r2SCAN predicts that hexagonal strontium nickel phosphide SrNiP [P-6m2] (anion: P) has a reaction energy for hydrolysis to PH3 of -1.26 eV per H₂O.